| crystal | symmetry | case | functional | remark | result |
|---|---|---|---|---|---|
| Sr$_{4}$AuGa | P4/mmm, tetragonal | 197Au Mössbauer spectroscopy | r²SCAN+rVV10 | - | quadrupole splitting ΔE$_{Q}$ of Au -0.15 mm/s; V$_{zz}$ at the Au nucleus -1.44 ×10²¹ V/m²; asymmetry parameter of the electric field gradient at Au 0.00 |
| Ti$_{12}$Nb$_{6}$Ir | R$\bar{3}$, rhombohedral | - | r2SCAN | - | abs(C$_{Q}$) for Ir 63.1 MHz; highest nuclear quadrupole resonance frequency of iridium 31.6 MHz |
| TiIr$_{2}$Cu | P4/mmm, tetragonal | - | r2SCAN | - | V$_{zz}$ at the Ir nucleus 15.0 ×10²¹ V/m²; asymmetry parameter of the electric field gradient at Ir 0.49 |
| Ba$_{2}$InSbO$_{6}$ | Fm$\bar{3}$m, cubic | magnesium atom occupying an indium lattice site ($\mathrm{Mg_{In}}$), in the growth that favours it most | r²SCAN with HSE06 band edges | - | defect formation enthalpy with the Fermi energy at midgap 0.50 eV |
| Rh$_{5}$Ir | C2/m, monoclinic | - | r2SCAN | - | V$_{zz}$ at the Ir nucleus -1.07 ×10²¹ V/m²; asymmetry parameter of the electric field gradient at Ir 0.46; abs(C$_{Q}$) for Ir 21.1 MHz; highest nuclear quadrupole resonance frequency of iridium 10.9 MHz |
| IrPd2Zn8 | Immm | 193Ir Mössbauer spectrum | r2SCAN | - | quadrupole splitting ΔE$_{Q}$ of Ir -1.80 mm/s; V$_{zz}$ at the Ir nucleus -10.7 ×10²¹ V/m²; asymmetry parameter of the electric field gradient at Ir 0.77 |
| In3PO4 | P63 | interstitial In | HSE06 | - | trap level E$_{t}$ − E$_{v}$ (+/−) 0.93 eV; trap depth E$_{c}$ − E$_{t}$ (+/−) 0.25 eV |
| Al(111) on Si3N4(10−10) (α-silicon nitride structure) | - | - | r²SCAN+rVV10 with HSE06 band edges | - | Schottky barrier to the conduction band 4.13 eV |
| beta-MgMoO4 | C2/m | - | r2SCAN | - | polaron mass for electrons 20 m₀ |
| Bi$_{2}$OS$_{2}$(001)/AlInN$_{2}$(100) [wurtzite (11-20)] heterojunction | - | - | r²SCAN+rVV10 with HSE06 band edges | - | valence band offset ΔE$_{v}$ (positive if lower in AlInN$_{2}$) 1.09 eV; conduction band offset ΔE$_{c}$ (positive if lower in AlInN$_{2}$) -0.76 eV |
| Ca$_{8}$ZnAl$_{2}$ | C2/m, monoclinic | - | r2SCAN | - | per-atom electron population of the occupied Zn(3d) states 10; Zn 3d-band center vs. E$_{F}$ (occupied states) -6.94 eV; per-atom electron population of the occupied Al(3p) states 3.8; Al 3p-band center vs. E$_{F}$ (occupied states) -1.04 eV |
| Ti3Mn3Ge2Si | P-62m | - | r2SCAN | - | Curie–Weiss temperature 589 K |
| CsAuSe2 | Cmcm | 197Au Mössbauer spectrum | r²SCAN+rVV10 | - | quadrupole splitting ΔE$_{Q}$ of Au 2.34 mm/s; V$_{zz}$ at the Au nucleus 21.3 ×10²¹ V/m²; asymmetry parameter of the electric field gradient at Au 0.46 |
| BaSr$_{2}$Zn$_{2}$Ge$_{2}$ | R$\bar{3}$m, rhombohedral | - | r²SCAN+rVV10 | - | V$_{zz}$ at the Ge nucleus -2.01 ×10²¹ V/m²; asymmetry parameter of the electric field gradient at Ge 0.00; abs(C$_{Q}$) for Ge 9.54 MHz; highest nuclear quadrupole resonance frequency of germanium 1.59 MHz |
| Zr$_{2}$AuZn$_{2}$ | C2/m, monoclinic | 197Au Mössbauer spectroscopy | r2SCAN | - | quadrupole splitting ΔE$_{Q}$ of Au 3.14 mm/s; V$_{zz}$ at the Au nucleus 29.5 ×10²¹ V/m²; asymmetry parameter of the electric field gradient at Au 0.12 |
| CaAu$_{2}$Br$_{8}$ | I422, tetragonal | - | r²SCAN+rVV10 | - | V$_{zz}$ at the Au nucleus -0.90 ×10²¹ V/m²; asymmetry parameter of the electric field gradient at Au 0.43 |
| K4B10O15(OH)4 | C2/c | H vacancy, site 8f at 0.17 0.09 0.85, in the growth that favours it most | r²SCAN with HSE06 band edges | - | formation energy at the VBM for charge state +1 0.95 eV; formation energy at the VBM for charge state 0 2.03 eV; formation energy at the VBM for charge state -1 4.05 eV |
| Cu$_{2}$HgSiSeS$_{3}$ | Cm, monoclinic | - | r2SCAN | - | V$_{zz}$ at the Hg nucleus 15.8 ×10²¹ V/m²; asymmetry parameter of the electric field gradient at Hg 0.56 |
| tritin tetroxide (Sn$_{3}$O$_{4}$) | P4$_{2}$/mbc, tetragonal | chlorine atom occupying an oxygen lattice site ($\mathrm{Cl_{O}}$), site 8g at 0.33 0.83 0.25, in the growth that favours it most | r²SCAN with HSE06 band edges | - | formation energy at the VBM for charge state +1 0.14 eV |
| MgNb2O4 | Pbcm | - | HSE06 + spin-orbit coupling | - | intrinsic a-axis thermopower at 900 K 537 μV/K; intrinsic c-axis thermopower at 900 K 468 μV/K |
| Mn$_{2}$IrTe$_{6}$ | P$\bar{3}$1m, trigonal | - | r²SCAN + spin-orbit coupling | - | magnetocrystalline anisotropy coefficient 1.93 MJ/m³; magnetocrystalline anisotropy energy 1.4 meV per magnetic atom |
| CrON | C2/m, monoclinic | - | r²SCAN shifted to the HSE06 gap | - | Δn at 589 nm 1.051; direct absorption edge (α = 1 μm⁻¹) 1.35 eV |
| aluminum tantalate (AlTaO$_{4}$) | Pbcn, orthorhombic | tantalum-on-aluminum antisite defect ($\mathrm{Ta_{Al}}$), in the growth that favours it most | r²SCAN with HSE06 band edges | further charges may be stable | defect formation enthalpy with the Fermi energy at midgap -2.11 eV |
| MgZnSe$_{2}$ | Pmn2$_{1}$, orthorhombic | - | r²SCAN+rVV10 | - | Se a-axis RMS displacement at 298 K 0.108 Å; rms displacement of Se along the b axis at 298 K 0.105 Å; rms displacement of Se along c at 298 K 0.110 Å |
| Cr$_{3}$SnN | P$\bar{4}$m2, tetragonal | - | r²SCAN + spin-orbit coupling | - | magnetocrystalline anisotropy coefficient 0.38 MJ/m³; magnetocrystalline anisotropy energy 0.055 meV per magnetic atom |
| LiCrP2O7 | P21 | - | r²SCAN+U | - | 1D u$_{rms}$(Li) at 0 K 0.088 Å; 1D u$_{rms}$(Cr) at 0 K 0.037 Å; 1D u$_{rms}$(P) at 0 K 0.039 Å; 1D u$_{rms}$(O) at 0 K 0.057 Å |
| Tm deposited on InGaP$_{2}$(001) | - | - | r²SCAN with HSE06 band edges | this method failed a lab check: a barrier's change between two contacts on one III–V crystal; this method failed a lab check: a barrier's change between two nitrides or other such compounds on Si or Ge; 4f levels left out | Schottky barrier to the conduction band 0.47 eV; Schottky barrier to the valence band 1.27 eV |
| V$_{2}$MoO$_{8}$ | C2/m, monoclinic | - | HSE06 + spin-orbit coupling | - | thermopower S (undoped, T = 600 K) -566 μV/K; thermopower S (undoped, T = 900 K) -371 μV/K |
| Pt2VGe | Pmma | - | r²SCAN + spin-orbit coupling | - | magnetocrystalline anisotropy coefficient 0.054 MJ/m³; magnetocrystalline anisotropy energy 0.021 meV per magnetic atom |
| In(101) on KBr(001) (rock salt structure) | - | - | r²SCAN+rVV10 | - | interfacial spacing d 3.48 Å |
| Mg$_{2}$CrSbO$_{6}$ | P2$_{1}$/m, monoclinic | - | r²SCAN + spin-orbit coupling | - | μ$_{orb}$ of Cr (spins ∥ [1 0 −0.45]) -0.024 μ_B |
| RhPd$_{4}$Pt$_{4}$ | I4/mmm, tetragonal | - | r2SCAN | - | asymmetry parameter of the electric field gradient at Pd 0.84 |